{"formula": "PSG with a 1:8 P:Si atomic ratio (modeled as Si32P4O74)", "case": "reaction P=O + H2 → P(H)-OH of one molecule with one P=O bond, at one 1.45 Å bond picked for a low product, with the attacked P bonded to 4 O, and the double bond's O to 1 P", "xc": "r2SCAN+rVV10", "remark": "not checked against measurements; the glass is a bond-switching model", "energy of the molecule beside the bond before it reacts (relative to the free gas and the empty glass) [eV]": -0.11}